{"formula": "Ca3Ga2O6", "sg": "I4/mmm", "case": "+1% uniaxial strain along [100]", "xc": "HSE06 hybrid DFT", "computed energy gap [eV]": 3.26}